DFT results

Calculations on ottemannite Sn2S3 with DFT-LDA (remark: doubtful) yield an electron effective mass m* of 0.53 mₑ. Calculations on AuSbTe2 in R3m, #160 with DFT (PBE) yield a unit cell dimension a of 4.232 Å, a lattice parameter c of 21.50 Å, a D_calc of 8.571 g/cm3, an average nearest-neighbor distance of 2.910 Å, a shortest Te nearest-neighbour distance of 2.818 Å and a distance from Te to its farthest first-shell neighbor of 3.347 Å.